NH<sub>2</sub> on Co/Si-terminated CoSi<sub>2</sub>(110)
functional: rev-vdW-DF2
d(N_ads–Si_surf), shortest: 1.93 Å
adsorbate N–H bond length: 1.03 Å

SiI<sub>3</sub>N(CH<sub>3</sub>)<sub>2</sub> adsorbed on the Si-terminated (112) surface of tetragonal MoSi<sub>2</sub>
functional: rev-vdW-DF2
d(N_ads–Si_surf), shortest: 2.17 Å
adsorbate C–N bond length: 1.50 Å
adsorbate N–Si bond length: 1.84 Å
maximum Si-I bond length within the adsorbate: 2.48 Å

SiH3N(C(CH3)(NCH3))(CH3) adsorbed on Ni/Si-terminated NiSi(010) (axes b < a < c)
functional: rev-vdW-DF2
d(N_ads–Si_surf), shortest: 1.88 Å
d(Si_ads–Ni_surf), shortest: 2.22 Å
d(H_ads–Ni_surf), shortest: 1.62 Å
maximum C-N bond length within the adsorbate: 1.47 Å
C–C bond length in the adsorbate: 1.50 Å
adsorbate N–Si bond length: 1.84 Å